Simulation summary

crystal; symmetry; theory; mean atomic volume [Å³/atom]
barium chromium fluoride Ba2CrF6; Cmce, No. 64; HSE06 hybrid DFT; 16